According to r2SCAN, NaAgMnTe₂ (space group Cm, monoclinic) has a total magnetic moment per atom of 0.00 Bohr magnetons per atom.
According to Stillinger-Weber (force field), HgZn4S3Se2 (space group Imm2) has a min. optical phonon freq. at Γ (imag. as negative) of 46.66 cm-1.
According to MACE-MPA-0 (machine-learned potential), SrZrSe3 (space group Pnma) (-0.5% uniaxial strain along [001]) has an average volume per atom of 26.5 A^3/atom.
According to PBEsol, SiGe₃N₄O₂ (space group P1, triclinic) (biaxially strained by +3% in the (001) plane) has an average volume per atom of 13.9 A^3/atom.
At the HISS level, Cr₂TaNbC₄ (space group Cmmm, orthorhombic) shows a total magnetic moment per atom of 0.66 Bohr magnetons per atom.
At the r2SCAN level, Sc₂PdRh (space group P4/mmm, tetragonal) shows a ρ of 7.191 g/cc, a ⟨d_NN⟩ of 2.813 Å, a lattice constant a of 3.238 Å, a c of 26.36 Å and an average distance from the Rh site to its 14 nearest neighbors of 2.988 Å.
According to SG4, potassium magnesium phosphate (KMgPO₄) (space group P2₁/c, monoclinic) has a calculated band-gap energy of 4.80 eV.
At the WC level, YSc₂InN₄ (space group P2/m, monoclinic) shows a CBM effective mass of 0.27 m₀.
According to MACE-MPA-0 (machine-learned potential), LaPtAlO6 (space group P312) (-1% biaxial strain in the (10-10) plane) has an average volume per atom of 13.0 A^3/atom.
According to OFR2, Ag₅GaAs (space group P4/mmm, tetragonal) has an average volume per atom of 18.0 A^3/atom.
According to PBEsol, C14 NbCo₂ has a total magnetic moment per atom of 0.23 Bohr magnetons per atom.
According to PBEsol, Ti₂Mo₂C₃N (space group R3̄m, rhombohedral) has a min. optical phonon freq. at Γ (imag. as negative) of 101.0 cm-1.
According to PBEsol, YPt₃Ge (space group P4mm, tetragonal) has a bulk modulus K of 137 GPa.
According to rVV10, Y₃CoAl₃Si₂ (space group P6̄2m, hexagonal) (+4.5% [0001]/[11̄00] shear strain) has a density of electronic states g(E) within roughly 0.2 eV on either side of the Fermi level of 0.300 states/eV per atom, an energy relative to the unstrained structure of 11.66 meV atom⁻¹ and a τ of 4.369 GPa.
At the r2SCAN level, SnSi₅ (space group Fmm2, orthorhombic) (remark: doubtful: the gap is so narrow that the bands may be inverted) shows a hole effective mass m_h* harmonically averaged over directions of 0.248 m₀.
According to HSE06, Au₂Co₂TeO₆ (space group C2/m, monoclinic) (biaxially strained by +1.5% in the (010) plane) has a total magnetic moment per atom of 0.55 Bohr magnetons per atom.
At the MACE-MPA-0 (machine-learned potential) level, RuFe₂ZnC (space group P4/mmm, tetragonal) shows a bulk modulus K of 188 GPa.
At the rVV10 level, Sn₃Br₈ (space group P2₁/c, monoclinic) shows a bulk modulus K of 20 GPa.
At the PET-OMat-S (machine-learned potential) level, Ga₄BP₅ (space group R3m, rhombohedral) (at a pressure of 9 GPa) shows an average volume per atom of 17.4 A^3/atom.
According to r2SCAN, Nb₂Ru₂GeSi (space group Pmc2₁, orthorhombic) has a density of electronic states g(E) within roughly 0.4 eV on either side of the Fermi level of 0.624 states/eV per atom.
According to PBEsol, LaCrCl2F4 (space group I4/mmm) (+1% biaxial strain in the (001) plane) has a maximum spin magnetic moment on a single atom of 2.787 Bohr magnetons, a MCA energy (positive for easy-axis anisotropy) of 0.005 meV atom⁻¹, a uniaxial magnetocrystalline anisotropy constant K_u (positive for easy axis) of 0.038 MJ/m³, an orbital contribution to the magnetic moment of the most magnetic element of -0.045 Bohr magnetons, an energy relative to the unstrained structure of 2.211 meV atom⁻¹ and an average in-plane stress (tensile positive) of 1.875 GPa.
At the MACE-MPA-0 (machine-learned potential) level, Co₄Fe₃Pd (space group P6̄m2, hexagonal) shows a heat of formation of 0.07 eV/atom.
According to HISS, C₁₂H₂₄N₂S₂ (space group P1̄, triclinic) has a calculated smallest valence-to-conduction band gap at the same k-point of 3.489 eV.
According to HSE06, RbY₂TlSe₄ (space group P6̄m2, hexagonal) ((112̄0) biaxial strain, ε_∥ = +2%, ε_⊥ = 0) has a calculated smallest valence-to-conduction band gap at the same k-point of 3.258 eV, a hole effective mass m_h* harmonically averaged over directions of 0.681 m₀, an energy relative to the unstrained structure of 6.495 meV atom⁻¹ and an average in-plane stress (tensile positive) of 1.706 GPa.